Calculated properties

Hf3Zr3RuS [P1] / BEEF-vdW (remark: doubtful: it includes the strain energy of another functional's geometry) / E_mix (ref. Zr6RuS and Hf6RuS, both P-1) 8.640 meV per atom